Simulation summary

| Compound | Space group | System | Method | Remark | Result |
|---|---|---|---|---|---|
| the aqueous cleavage of the Si-Br bond of SiH2(SiH3)-Br (a cluster model of silicon after a halogen's etch) by HF | - | 3 further explicit waters, etchant at 1 mol/L, an alternative to the lowest path found, direct path with no adduct | LC-ωPBE-D3(BJ)/SMD//B3LYP-D4 | this method missed its lab check | Gibbs free energy barrier at 25 °C (largest rise from the reactants or any preceding minimum) 31.9 kJ/mol |
| TiAlN₂ | #141 | Au in an interstitial position (Auᵢ), an ordered alloy | r2SCAN | - | Au Bader charge -0.41 e; Au site moment, m(Au) 0.0 μB; relaxation volume 30.5 Å³; minimum Au-N distance 1.96 Å; minimum Au-Al distance 2.22 Å; minimum Au-Ti distance 2.44 Å |
| fluorinated alpha-Al₂O₃(0001), 15.3 F/nm² | - | reaction Al* + 3 F* + 2 HCOOH(g) → Al vacancy + AlF(HCOO)2(g) + 2 HF(g) at a top Al atom (originally bonded to 3 O and 3 F), 1.37 nm² cell | RPBE//r²SCAN+rVV10 | r2SCAN+rVV10 missed its lab check on which materials etch | overall reaction energy per removed atom 2.56 eV |
| gaseous Ga(OH)3⁺ | - | doublet, cation of: trihydroxogallium | ωB97X-D3(BJ) | - | Hirshfeld partial charge on gallium 0.93 e; least positive Hirshfeld partial charge on a hydroxide ligand -0.08 e; highest net Hirshfeld charge of any hydroxido ligand 0.09 e; Hirshfeld spin density on Ga 0.00; lowest Hirshfeld fragment spin population of a hydroxo (OH) ligand 0.00; maximum integrated Hirshfeld spin density on one hydroxyl ligand 0.53 |
| reaction Ru(dmbd)(CO)3* → Ru(CH3C(CH)C(CH2)CH3)(CO)3* + H* on Ru(0001) precovered with 7.5 O per nm² | - | 1.59 nm² cell, dmbd: 2,3-dimethylbutadiene | rev-vdW-DF2 | - | C–H distance in the transition state, breaking bond 1.66 Å; transition-state imaginary-mode wavenumber with immobile slab atoms, sign dropped 841 cm-1; net Bader charge on the adsorbate in the activated complex -0.52 e; ΔZPE‡ (forward) -0.17 eV |
| perovskite-phase CaTiO₃ | - | (110) film at +2% biaxial strain, space group Pna21 | r²SCAN+rVV10 | not checked against measurements | normalised weight w_O at the valence band edge 0.94; titanium character of the conduction-band-edge states 0.94; oxygen character of the conduction-band-edge states 0.05 |
| polar orthorhombic (Pca2_1) HfO₂, Si on 6.25% of cation sites, dopants filling adjacent cation planes in turn, planes normal to the polar phase's c axis | - | stress-free, Hf30Si2O64 cell, uniform polarization reversal with the polar and spacer layers swapping roles | HSE06 on r²SCAN+rVV10 geometries | not checked against measurements; may be too low, as this method's own top may lie elsewhere; another path to the same state is lower | energy barrier for polarization reversal 23.2 meV per formula unit |
| 4H-silicon carbide | - | S incorporated on the C sublattice (S_C), on the hexagonal site of C, net spin 0 μB at charge +2 and 1 μB at charge +1 | HISS | such values missed their lab check | vertical optical ionization energy, electron to the conduction band, initial charge state +1 1.48 eV; vertical optical emission energy, defect to valence band, charge +1 before capture 2.20 eV |
| polar orthorhombic (Pca2_1) ZrO₂, Ge on 3.12% of cation sites, uncompensated O vacancies on 3.12% of O sites | - | stress-free, one quasi-random Zr31GeO62 cell, uniform polarization reversal through the tetragonal structure | r²SCAN+rVV10 | this method missed its lab check; real films switch at far lower fields | intrinsic E_c from the steepest slope of the path (forward) 8.3 MV/cm; homogeneous-switching coercive field from the path's steepest slope, backward 7.1 MV/cm |
| gas-phase reaction Y(dmp)3 → Y(dmp)2 + dmp | - | dmp: 3-dimethylaminopropyl | a collision-limit estimate on r²SCAN-D4//PBE0-D3(BJ) | not checked against measurements; the functionals disagree widely | log10 of an upper bound on the high-pressure rate constant in s⁻¹ at 200 °C -11.9; log10 of an upper bound on the high-pressure rate constant in s⁻¹ at 300 °C -6.0; log10 of an upper bound on the high-pressure rate constant in s⁻¹ at 400 °C -1.9 |
| a 3-atom Mn cluster on bare monoclinic HfO2(-111) | - | lowest form found, unreacted with the surface | rev-vdW-DF2 | the same calculation in r2SCAN+rVV10 missed its lab check; rests on an intact structure that is metastable against reacting with the surface | energy per atom to break the cluster up completely into isolated adatoms on the surface 0.47 eV; E_detach (one atom to an isolated adatom) 0.68 eV |
| clean (110) surface of molybdenum | - | surface Mo atom (bonded to 10 Mo, and to N of the adsorbate; 0.1 Å above the adsorbate-free surface's top heavy atom) beside intact adsorbed NEt3, coverage 0.89 per nm² | r²SCAN ΔSCF on r²SCAN+rVV10 geometries | its lab check passed, but had no case like this | Mo 3d5/2 core-level binding energy relative to E_F (calibrated against one experimental peak) 227.80 eV; XPS chemical shift of Mo 3d5/2 from the substrate component -0.10 eV; initial-state term of ΔE_B(Mo 3d5/2) relative to the substrate line 0.07 eV; Mo 3d5/2 core-level shift from the substrate line (final-state part only) -0.17 eV |
| HCl adsorbed on GaN(10-10), with one F on each top Ga and one H on each top N | - | coverage 1.01 per nm², intact | r²SCAN+rVV10 | at best metastable, as a reacted form is lower in r2SCAN+rVV10 | total Bader charge summed over the adsorbate atoms, net of nuclear charge 0.03 e; change in vacuum level on adsorption -0.05 eV |
| the gas-phase ion-pair formation e⁻ + P(SH)2 → P(SH)⁺ + SH⁻ + e⁻ | - | - | PBE0-D3(BJ)//ωB97X-D3(BJ) | not checked against measurements | 0 K thermochemical threshold energy 8.97 eV |
| nitrided SiO₂ layer on the basal faces of 4H-SiC | - | O atom (bonded to 2 Si at 1.66 Å with an angle of 118°; 2.6 Å from the defect's centre; 0.9 Å into the amorphous SiO2 from the interface at the Si face (0001) of 4H-SiC) at an O vacancy (charge 0; 0.9 Å into the amorphous SiO2 from the interface at the Si face (0001) of 4H-SiC) in a stack | PBEsol ΔSCF on HSE06 geometries | atoms' shifts narrowly missed their lab check; one small model of the interface | O 1s core-level shift relative to the same atom in the defect-free structure -0.25 eV; O 1s core-level shift in the initial-state approximation, with respect to the same atom in the absence of the defect 0.00 eV; O 1s chemical shift due to final-state effects, relative to the same atom in the defect-free system -0.25 eV |
| adsorbate-free Si(001)-(2×1) strained biaxially by −3.0% in the surface plane | - | reaction GeH4(g) → GeH3* + H* (dissociative adsorption) at the two atoms of one dimer (bare Si and bare Si), 2.22 nm² cell | r²SCAN+rVV10 | - | transition-state interatomic distance of the Ge–Si bond made in the reaction 2.93 Å; transition-state interatomic distance of the H–Si bond made in the reaction 1.58 Å; TS bond length of the Ge–H bond that is cleaved 1.86 Å; minimum possible magnitude of the imaginary frequency at the saddle point 207 cm-1 |